{"formula": "tetragonal SrTiO₃", "case": "point defect Y_Ti, charge -1, atom: Sr with 12 O at 2.60 to 2.99 Å, 3.4 Å from the defect", "xc": "HSE06 ΔSCF on r2SCAN geometries", "remark": "such values missed their lab check, which had only other elements", "core-level Sr 3d binding-energy shift (relative to the perfect crystal) [eV]": 0.13}